r2SCAN+rVV10 with HSE06 band edges gives an In_Sn center in SnSiSe3 (space group P2_1/c) a transition level above valence band (0/-1) of 0.89 eV and a transition level below conduction band (0/-1) of 1.32 eV.
hybrid DFT (HSE06) predicts that a Te_i center in Y6TeO12 (space group R-3) has a transition level above valence band (+6/+4) of 1.19 eV, a transition level below conduction band (+6/+4) of 3.56 eV, a transition level above valence band (+4/+2) of 2.17 eV and a transition level below conduction band (+4/+2) of 2.58 eV.
hybrid DFT (HSE06) gives P_Ge-H_i in Ge (remark: at or just beyond a band edge in HSE06) a transition level above valence band (+2/0) of -0.09 eV and a transition level below conduction band (+2/0) of 0.84 eV.
r2SCAN with HSE06 band edges predicts that a V_Nd center in beta-RbNdMo2O8 (remark: further charges may be stable; 4f levels left out) has a transition level above valence band (-2/-3) of 2.54 eV and a transition level below conduction band (-2/-3) of 2.59 eV.
DFT (r2SCAN) predicts that Fe on Ga's site next to Zn on Ga's site in beta-Ga2O3 (space group C2/m) has a transition level above valence band (+2/+1) of -0.31 eV, a transition level above valence band (+1/0) of 0.57 eV and a transition level above valence band (0/-1) of 1.12 eV.
r2SCAN with HSE06 band edges predicts that Na on Li's site in Li2O (space group Fm-3m) has a transition level above valence band (+1/0) of 0.73 eV and a transition level below conduction band (+1/0) of 5.92 eV.
r2SCAN+rVV10 with HSE06 band edges predicts that a Zr_Dy center in Cs3Tb2DyS6 (space group C2/m) (remark: further charges may be stable; 4f levels left out) has a transition level above valence band (+1/0) of 2.50 eV and a transition level below conduction band (+1/0) of 0.49 eV.
r2SCAN+rVV10 with HSE06 band edges predicts that a Br_Se center in SrCa2Se3 (space group P-3m1) (Wyckoff 1b, (x, y, z) = (0, 0, 0.5)) has a transition level above valence band (+1/0) of 2.92 eV and a transition level below conduction band (+1/0) of 0.05 eV.